Simulation summary

Compound, Space group, Functional, Result
Ca2MnNbO6, "P2_1/c, no. 14", HSE06, theoretical band gap 1.72 eV
V8C2N, "C2/m, no. 12", r²SCAN, states at the Fermi level per eV per atom of its element (V 3d) 0.75; states at the Fermi level per eV per atom of its element (C 2p) 0.054; states at the Fermi level per eV per atom of its element (N 2p) 0.054
NbCoRu2, P4/mmm, r²SCAN, plasma frequency 5.41 eV; rms Fermi velocity 4.15 ×10⁵ m/s; resistivity times mean free path 7.66 ×10⁻¹⁶ Ω m²; lowest plasma frequency 5.15 eV; highest plasma frequency 5.89 eV; resistivity times mean free path along best axis 6.24 ×10⁻¹⁶ Ω m²
V3Cr, "R-3m, no. 166", r²SCAN, plasma frequency 4.42 eV; rms Fermi velocity 3.46 ×10⁵ m/s; resistivity times mean free path 9.51 ×10⁻¹⁶ Ω m²; lowest plasma frequency 4.13 eV; highest plasma frequency 4.94 eV; resistivity times mean free path along best axis 7.88 ×10⁻¹⁶ Ω m²
Li4Sc3PuSe8, "R-3m, no. 166", r²SCAN, "sizes of spin moments (with spin-orbit coupling, Pu) 4.56 μB; net spin moment (with spin-orbit coupling) 4.85 μB per formula unit"
PdCrF6, R-3, r²SCAN+U, elastic constant (C11) 84.3 GPa; elastic constant (C12) 12.4 GPa; elastic constant (C13) 44.8 GPa; elastic constant (C33) 111 GPa; elastic constant (C44) 52.8 GPa; elastic constant (C14) -23.4 GPa
HfNb2Mo2, Cmcm, r²SCAN, field gradient Vzz (Hf) -6.33 ×10²¹ V/m²; field gradient's asymmetry (Hf) 0.14; quadrupole coupling size (Hf) 515 MHz; highest NQR line (Hf) 110 MHz
Ce4ZrO10, "R-3m, no. 166", r²SCAN, mean electron effective mass 17.00 electron masses
Sr2TaMoO6, "Fm-3m, no. 225", r²SCAN+U, field gradient Vzz (Sr) -0.017 ×10²¹ V/m²; field gradient's asymmetry (Sr) 0.00; quadrupole coupling size (Sr) 0.126 MHz; highest NQR line (Sr) 0.021 MHz; field gradient Vzz (Ta) -0.28 ×10²¹ V/m²; field gradient's asymmetry (Ta) 0.00
NbPtAuZn, "P4mm, no. 99", r²SCAN, unscreened plasma energy of free electrons 5.64 eV; least unscreened plasma energy over polarisations 4.42 eV; lowest plasmon 12.25 eV; plasmonic quality −ε1/ε2 at 633 nm 0.38; sunlight absorbed by an opaque piece 36 %; daylight through a 10 nm film 28 %
ScTi2Ni9, "P4/mmm, no. 123", r²SCAN, quadrupole coupling size (Ti) 0.851 MHz; highest NQR line (Ti) 0.182 MHz
KNiAsO4·H2O, Pmn21, r²SCAN+U, net magnetic moment 0.00 μB per atom
La3FeAl3Ge2, "P-62m, no. 189", r²SCAN, volume 22.5 Å³ per atom
Sc4RhCu2Zn, "R-3m, no. 166", r²SCAN, unscreened plasma energy of free electrons 4.46 eV; least unscreened plasma energy over polarisations 4.21 eV; lowest plasmon 13.11 eV; plasmonic quality −ε1/ε2 at 633 nm 0.17; sunlight absorbed by an opaque piece 42 %; daylight through a 10 nm film 42 %
MgHfAgIn, "P4mm, no. 99", r²SCAN, states at the Fermi level 0.50 per eV per atom
Bi4Te5S, Cm, r²SCAN+rVV10, hole mass (along b) 0.15 m_e; hole mass (at 20° from the normal to the ab plane) 0.26 m_e; hole mass (at 2° from [10−1]) 0.65 m_e
Sn4SbTe3, "I4/mmm, no. 139", r²SCAN+rVV10, states at the Fermi level 0.41 per eV per atom
SrNi4In6, "I-42m, no. 121", r²SCAN, mean interband ε2 from 800 to 2500 nm 29
ZnGaAl, "C2/m, no. 12", r²SCAN, states at the Fermi level 0.33 per eV per atom
Ba4TeSe3, "Pmmm, no. 47", r²SCAN+rVV10, nearest neighbours (Ba–Se) 3.27 Å; nearest neighbours (Ba–Te) 3.36 Å
NaAsF6, Fm-3m, r²SCAN, mean Bader basin volume (Na) 8.3 Å³; mean Bader basin volume (As) 5.0 Å³; mean Bader basin volume (F) 16.2 Å³
ZrRuSn, "P-62m, no. 189", r²SCAN, plasma frequency 1.21 eV; rms Fermi velocity 1.95 ×10⁵ m/s; resistivity times mean free path 87.7 ×10⁻¹⁶ Ω m²; lowest plasma frequency 0.88 eV; highest plasma frequency 1.69 eV; resistivity times mean free path along best axis 57.5 ×10⁻¹⁶ Ω m²
TiTaNiPd, "P4mm, no. 99", r²SCAN, colour CIELAB (L*) 81; colour CIELAB (a*) -1; colour CIELAB (b*) 5; colour CIELAB (C*) 5
Ti5PdPt2, "P-4m2, no. 115", r²SCAN, permittivity at 633 nm (ε1) -4.3; permittivity at 633 nm (ε2) 21
K2NpF6, "Immm, no. 71", r²SCAN, site moments (Np) 2.60 μB
W3Al4, I4/mmm, r²SCAN, mean interband ε2 from 800 to 2500 nm 24
Ta3MnGa2C2, "P3m1, no. 156", r²SCAN, interband ε2 (3 eV) 17; interband ε2 (5 eV) 12
LaMn2Al2C, "P4/mmm, no. 123", r²SCAN, "electrons per atom (filled shells, La 5d) 2.4; band centre from the Fermi level (filled shells, La 5d) -2.29 eV; electrons per atom (filled shells, La 4f) 0.2; band centre from the Fermi level (filled shells, La 4f) -1.65 eV; electrons per atom (filled shells, Mn 3d) 5.7; band centre from the Fermi level (filled shells, Mn 3d) -2.61 eV"
BaSrCdBiAs, "Cmc2_1, no. 36", r²SCAN shifted to the HSE06 gap with spin–orbit coupling, refractive index at 589 nm (along a) 3.81; refractive index at 589 nm (along b) 3.92; refractive index at 589 nm (along c) 4.13
CuAlI2Br2, C2, r²SCAN with spin–orbit coupling, valence split off energy 0.15 eV; valence spin splitting 4 meV; valence spin splitting coefficient α 0.12 eV Å; conduction spin splitting 0.00 meV; conduction spin splitting coefficient α 0.09 eV Å
ZrTi4Fe5, P4/mmm, r²SCAN, states at the Fermi level per eV per atom of its element (Zr 4d) 0.40; states at the Fermi level per eV per atom of its element (Ti 3d) 0.40; states at the Fermi level per eV per atom of its element (Fe 3d) 0.69
V12PdSi3, "Pmmm, no. 47", r²SCAN, elastic constant (C11) 328 GPa; elastic constant (C12) 126 GPa; elastic constant (C13) 133 GPa; elastic constant (C22) 359 GPa; elastic constant (C23) 119 GPa; elastic constant (C33) 347 GPa